Calculated properties

Calculations on Ge/Ti-codoped Hf0.5Zr0.5O2 in the antipolar Pbca phase, 3.12 cation% Ge and 3.12 cation% Ti (fully relaxed Hf15Zr15GeTiO64 supercell, one special quasi-random structure) with r²SCAN+rVV10 yield a mean Bader charge of Ge of 2.49 e, a mean Bader charge of Hf of 2.73 e, a mean Bader charge of Zr of 2.69 e, a mean Bader charge of Ti of 2.35 e and a mean Bader charge of O of -1.35 e.